## TaNb3S8 in R-3m
r²SCAN+rVV10 results
layer thickness between outermost nuclei: 3.06 Å
layer strain when freed: 0.2 %
layer spacing in the crystal: 6.09 Å
shortest contact between layers: 3.60 Å

## perovskite LaYO3, Zr at the La position (ZrLa)
r²SCAN with HSE06 band edges results
emission width at 300 K (hole capture at charge 0): 0.68 eV

## BiSnSbO6 in P312, Ho at the Bi position (HoBi), in the growth limit that most favours this defect
r²SCAN with HSE06 band edges results
formation energy with Fermi level in mid gap: 0.14 eV

## double perovskite NiMnSc2O6, (010) slab, O-terminated, with O and Sc beneath, from the bulk band edges
r²SCAN+U results
ionization potential: 6.30 eV

## IrAs3 in Im-3, neutral As vacancy defect (VAs), in the arsenic-rich limit
DFT-r2SCAN results
unrelaxed formation energy: 3.82 eV
change of net moment: 1 μB

## Cu6SnWSe8 in F-43m, Sn on Cu's site, in the growth that favours it most
r²SCAN with HSE06 band edges results
remark: further charges may be stable
formation energy with Fermi level in mid gap: 1.18 eV

## Sc6In2O in Fm-3m, Nb in dilute solid solution
DFT-r2SCAN results
remark: it replaces In; with a chemical potential of -1.53 eV for the replaced atom
heat of solution from its element: 0.47 eV

## CrPd5As in P4/mmm, (101) surface, ending in half a plane of Pd over Pd and Pd
DFT-r2SCAN results
work function: 4.57 eV

## CaMn2As2 in P-3m1, (10-11) surface, ending in Mn over As, from the bulk band edges
DFT-r2SCAN results
ionization potential: 3.36 eV

## Mg2BrCl3 in R-3m, Br on Cl's site, in the growth that favours it most
r²SCAN+rVV10 with HSE06 band edges results
formation energy with Fermi level at valence band top (charge +1): -0.79 eV
formation energy with Fermi level at valence band top (charge 0): 0.00 eV

## lithium niobite (LiNbO2), O vacancy defect (VO)
r²SCAN with HSE06 band edges results
unpaired electrons (charge 0): 0.00
unpaired electrons (charge -1): 1
unpaired electrons (charge -2): 0.00

## C6H5O7PSSn2 in P-1
r²SCAN+rVV10 results
theoretical band gap: 3.46 eV

## BaZn5 in Cmcm, (001) slab, terminated by a half-occupied layer of Zn, with BaZn3 beneath
DFT-r2SCAN results
tensile surface stress averaged over directions: 0.4 N/m

## Cu3V4S8 in Cm, neutral Cu vacancy defect (Va_Cu), 4b lattice site, (x, y, z) = (0.24, 0.24, 0.0), Cu-rich chemical potential limit
DFT-r2SCAN results
unrelaxed formation energy: 0.61 eV
change of net moment: -1 μB

## CaZn2Sb2 in P-3m1, O at the Sb position (OSb), in the growth limit that most favours this defect
r²SCAN+rVV10 with HSE06 band edges results
remark: further charges may be stable
formation energy with Fermi level in mid gap: 1.71 eV

## zinc-blende GaAs, K at an interstitial site (K_i), in the growth limit that most favours this defect
r²SCAN with HSE06 band edges results
formation energy with Fermi level at valence band top (charge 0): 4.22 eV